When the F-43m phase of SiGe with V-for-Ge substitution at 6.25% of the Ge positions (doping level 1.5×10²¹ cm⁻³) (chemically ordered alloy, periodic neutral impurities, r2SCAN lattice of the undoped host, spin-orbit coupling neglected) is calculated with HSE06 on r²SCAN geometries (remark: not checked against measurements; its carriers are neither clearly free nor bound; the valence band edge is ill-defined), the mean energy of the majority-spin V d level in the valence band above the valence band edge is -1.05 eV, the bottom of the majority-spin V d level in the valence band (above the valence band edge) is -1.08 eV, the highest energy of the majority-spin V d-derived level in the valence band, above the VBM is -1.03 eV, the fractional occupation of the majority-channel V d level in the valence band is 100 % and the share on V of the majority-spin V d level in the valence band is 40 %.
We ran r²SCAN on Si (Fd-3m) with V on 1.56% of the Si sites (7.7×10²⁰ cm⁻³) (periodic array of neutral dopants, at the undoped r2SCAN lattice, no spin-orbit coupling) (remark: not checked against measurements; its carriers are neither clearly free nor bound; the valence band edge is ill-defined) and found that its mean energy of the majority-spin V d level in the valence band above the valence band edge is -0.48 eV, its bottom of the majority-spin V d level in the valence band (above the valence band edge) is -1.36 eV, its highest energy of the majority-spin V d-derived level in the valence band, above the VBM is -0.16 eV, its fractional occupation of the majority-channel V d level in the valence band is 99 % and its share on V of the majority-spin V d level in the valence band is 58 %.